First-principles data

According to PBEsol+DMFT, the $\mathrm{Mn_{Ti}}$ defect (12-fold site) in Ti$_5$Te$_4$ (I4/m) (x_Mn = 6.67%) has a largest screened d-shell local moment in the paramagnetic phase of 2.925 μ_B and a maximum instantaneous local moment of a d shell of 3.212 μ_B.

According to HSE, Hg substituting for In in NaInSe2 (R-3m) (1 in 7) (remark: doubtful: a missing or small moment may come from starting with too little spin, or none) has a calculated widest DOS gap near the Fermi level E$_F$ of 1.574 eV, a calculated energy of the lowest unoccupied state relative to the highest occupied state of 0.000 eV, a total spin magnetic moment of the cell of 0.250 μ_B and a maximum site-projected spin moment of 0.024 μ_B.

According to r²SCAN, the neutral $\mathrm{V_{Mo}}$ defect in ordered W$_{0.5}$Mo$_{0.5}$O$_2$ (P$\bar{6}$m2) (24-atom supercell at +2% equibiaxial strain parallel to (0001), pure elements as reservoirs) (remark: doubtful: it includes the strain energy of another functional's geometry) has a formation energy E$_f$ of 6.0 eV.

According to SCAN+rVV10, the $\mathrm{Ag_{Pd}}$ defect in Al$_3$Pd$_2$Ba (P6/mmm) (1 of 12 replaced) has a density of states within about 0.4 eV of the Fermi energy of 0.578 states/eV per atom.

At the r²SCAN level, InAl4N2P3 (R3m) (remark: doubtful: the gap is so narrow that the bands may be inverted) shows an electron band mass of 0.14 mₑ.

According to DFT-LDA, the $\mathrm{As_{Sn}}$ defect in SnGe$_5$ (Cm) (1 of 6 replaced) (remark: doubtful: it includes the strain energy of another functional's geometry) has a ΔE$_{sub}$ of 0.4 eV.

At the r²SCAN level, the YLaO$_3$ (10$\bar{1}$1) surface (P6/mmm) (4.0 Å slab) shows an IP of 4.2 eV.

At the r2SCAN+rVV10 level, Al$_5$GaAs$_4$Sb$_2$ (P3m1) shows a calculated widest DOS gap near the Fermi level E$_F$ of 0.213 eV and a calculated energy of the lowest unoccupied state relative to the highest occupied state of 0.213 eV.